DFT results

## TaNb2B4 in Immm, orthorhombic
DFT-r2SCAN results
interband ε_2 at 0.5 eV: 60
interband ε_2 at 0.75 eV: 45
interband ε_2 at 1 eV: 32
interband ε_2 at 1.25 eV: 22
interband ε_2 at 1.5 eV: 21
interband ε_2 at 2 eV: 18

## Ca3Pd2Ag4 in C2/m, monoclinic
DFT-r2SCAN results
interband ε_2 at 3 eV: 6.6
interband ε_2 at 5 eV: 3.7

## inverse Heusler Fe2CoGe
DFT-r2SCAN results
interband ε_2 at 0.5 eV: 12
interband ε_2 at 0.75 eV: 3.6
interband ε_2 at 1 eV: 6.6
interband ε_2 at 1.25 eV: 15
interband ε_2 at 1.5 eV: 24
interband ε_2 at 2 eV: 24

## WPd12Ga3 in P4/mmm, tetragonal
DFT-r2SCAN results
interband ε_2 at 0.5 eV: 52
interband ε_2 at 0.75 eV: 48
interband ε_2 at 1 eV: 45
interband ε_2 at 1.25 eV: 45
interband ε_2 at 1.5 eV: 43
interband ε_2 at 2 eV: 33

## Sr2AgZn3Ge4 in P-4m2, tetragonal
DFT-r2SCAN results
interband ε_2 at 3 eV: 17
interband ε_2 at 5 eV: 6.5

## La2Pt4GeAs3 in P-4m2
DFT-r2SCAN results
interband ε_2 at 0.5 eV: 41
interband ε_2 at 0.75 eV: 33
interband ε_2 at 1 eV: 24
interband ε_2 at 1.25 eV: 19
interband ε_2 at 1.5 eV: 14
interband ε_2 at 2 eV: 16

## SrIr4SnP2 in P4/mmm, tetragonal
DFT-r2SCAN results
interband ε_2 at 3 eV: 17
interband ε_2 at 5 eV: 7.5

## Sr2RhPd3As4 in P-4m2, tetragonal
DFT-r2SCAN results
interband ε_2 at 3 eV: 5.7
interband ε_2 at 5 eV: 6.8

## Hf4N3S in P63/mmc, hexagonal
DFT-r2SCAN results
interband ε_2 at 0.5 eV: 62
interband ε_2 at 0.75 eV: 38
interband ε_2 at 1 eV: 27
interband ε_2 at 1.25 eV: 43
interband ε_2 at 1.5 eV: 46
interband ε_2 at 2 eV: 25

## Y3WB7 in Cmcm, orthorhombic
DFT-r2SCAN results
interband ε_2 at 3 eV: 11
interband ε_2 at 5 eV: 9.5

## YAl in Cmcm, orthorhombic
DFT-r2SCAN results
interband ε_2 at 3 eV: 7.7
interband ε_2 at 5 eV: 10

## Mg2IrCu in P4/mmm, tetragonal
DFT-r2SCAN results
interband ε_2 at 3 eV: 11
interband ε_2 at 5 eV: 4.5

## ErFe6Ge6 in P6/mmm, hexagonal
DFT-r2SCAN results
interband ε_2 at 3 eV: 16
interband ε_2 at 5 eV: 13

## Fe2Rh4GaAl in P4/mmm, tetragonal
DFT-r2SCAN results
interband ε_2 at 0.5 eV: 9.5
interband ε_2 at 0.75 eV: 14
interband ε_2 at 1 eV: 15
interband ε_2 at 1.25 eV: 15
interband ε_2 at 1.5 eV: 20
interband ε_2 at 2 eV: 25

## Ta3NbGe2C2 in P3m1, trigonal
DFT-r2SCAN results
interband ε_2 at 0.5 eV: 32
interband ε_2 at 0.75 eV: 36
interband ε_2 at 1 eV: 41
interband ε_2 at 1.25 eV: 31
interband ε_2 at 1.5 eV: 29
interband ε_2 at 2 eV: 19

## Sr3Ni4Ga4 in I-43m, cubic
DFT-r2SCAN results
interband ε_2 at 3 eV: 8.7
interband ε_2 at 5 eV: 5.9

## PuMo2Si2C in P4/mmm, tetragonal
DFT-r2SCAN results
interband ε_2 at 3 eV: 15
interband ε_2 at 5 eV: 8.8

## MgMnNi4 in F-43m, cubic
DFT-r2SCAN results
interband ε_2 at 3 eV: 11
interband ε_2 at 5 eV: 5.6

## Sr2ZrIr4Ge3 in P-4m2
DFT-r2SCAN results
interband ε_2 at 3 eV: 17
interband ε_2 at 5 eV: 7.8

## BaAg5In7 in Imm2, orthorhombic
DFT-r2SCAN results
interband ε_2 at 3 eV: 9.9
interband ε_2 at 5 eV: 2.9

## Zr4AlAs in P4/mcc, tetragonal
DFT-r2SCAN results
interband ε_2 at 3 eV: 12
interband ε_2 at 5 eV: 9.2

## BaAu2GaSi in P4/nmm
DFT-r2SCAN results
interband ε_2 at 0.5 eV: 51
interband ε_2 at 0.75 eV: 34
interband ε_2 at 1 eV: 27
interband ε_2 at 1.25 eV: 18
interband ε_2 at 1.5 eV: 15
interband ε_2 at 2 eV: 18

## La2MgNi2 in Cmmm, orthorhombic
DFT-r2SCAN results
interband ε_2 at 3 eV: 10
interband ε_2 at 5 eV: 4.8

## Mo2AlC MAX phase in P63/mmc, hexagonal
DFT-r2SCAN results
interband ε_2 at 0.5 eV: 31
interband ε_2 at 0.75 eV: 18
interband ε_2 at 1 eV: 22
interband ε_2 at 1.25 eV: 30
interband ε_2 at 1.5 eV: 27
interband ε_2 at 2 eV: 14